Formula & Space group & System & Method & Closest As···O contact distance among O atoms adjacent to As or to its site before relaxation [Å] & Interatomic distance from As to its 2nd nearest O among the neighbours of As and of its original site [Å] & 3rd shortest As–O distance, counting neighbors of As and of its unrelaxed position [Å] & Closest As···Ga contact distance among Ga atoms adjacent to As or to its site before relaxation [Å] & Interatomic distance from As to its 2nd nearest Ga among the neighbours of As and of its original site [Å] & 3rd shortest As–Ga distance, counting neighbors of As and of its unrelaxed position [Å] \\
\hline
alpha-Ga2O3 & R-3c & As on O's site, charge +5, As relaxed off the site, like an interstitial beside a vacancy & HSE06 & 1.73 & 1.76 & 2.03 & 2.87 & 2.89 & 2.93 \\